Calculated properties

Within TASK, a nitrogen dangling bond with two Si neighbours and one Ga neighbour plus an added H atom, near the interface of Si3N4 grown on the polar faces of Al0.25Ga0.75N (amorphous Si3N4 on Al0.25Ga0.75N(0001) (metal polarity), interface 1, 1.4 Å into the Si3N4) (remark: one site in one model; one charge is only metastable; the glass itself may hold the carrier; a lower structure may be missing; the defect moves or rebonds away from this site; the carrier is trapped on other atoms nearby; the same calculation in HSE06 missed its lab check) is found to have a (+1/0) charge transition level above the VBM of Al0.25Ga0.75N of 0.29 eV.